Simulation summary

Ti3Ru4Al [Pmmm] by DFT-r2SCAN => unit-cell parameter a 3.059 Å, lattice parameter b 4.289 Å, c-axis length 8.610 Å, mass density 8.452 g/cm3, mean nearest-neighbour distance 2.616 Å
Cs2AuCdI [P4/nmm], at 2 GPa by DFT-PBEsol => unit-cell parameter a 4.892 Å, c-axis length 15.21 Å, mass density 6.407 g/cm3, mean nearest-neighbour distance 3.283 Å, shortest Au nearest-neighbour distance 2.812 Å, largest Au–ligand distance in the first coordination shell 2.812 Å
Li6YLuAs4 [C2/m] by DFT-HSE06 => unit-cell parameter a 15.28 Å, lattice parameter b 4.197 Å, c-axis length 7.268 Å, mass density 4.901 g/cm3, mean nearest-neighbour distance 2.601 Å, angle β between the conventional lattice vectors a and c 118.4 degrees
rutile SnO2, +1.2% biaxial strain in the (110) plane by DFT-r2SCAN => unit-cell parameter a 4.778 Å, c-axis length 3.239 Å, mass density 6.770 g/cm3, mean nearest-neighbour distance 2.069 Å, shortest Sn nearest-neighbour distance 2.055 Å, largest Sn–ligand distance in the first coordination shell 2.089 Å; vs observed: unstrained SnO2 (rutile, P42/mnm): a = 4.737, c = 3.186 Å (low temperature); unstrained SnO2 (tetragonal, P42/mnm): density = 6950 kg/m³ (293 K)